Ir in Fm3̄m, cleavage fracture on a (111) plane decorated with Nb_Ir substitutional defects, 3.91 Nb per nm² or 1 per 4 primitive cells of the plane, neutral cell, cut between atomic planes 2.22 Å apart
functional: r²SCAN+rVV10 on r²SCAN geometries
remark: not checked against measurements
change in the work of rigid separation from the pure host value, per niobium atom: 0.34 eV
ideal cleavage strength (rigid separation, estimated at the opening where the r2SCAN stress peaks): 45.3 GPa
relative change in maximum cleavage stress with respect to the pristine crystal, estimated at the separation where the r²SCAN traction peaks: 0.4 %